DFT results

| compound | space group | method | remark | B_0 [GPa] |
|---|---|---|---|---|
| Tl2MnSnTe4 | I-42m | MACE-MPA-0 (machine-learned potential) | - | 21 |
| CrPt₄ | I4/m | MACE-MPA-0 (machine-learned potential) | not the ground state | 228 |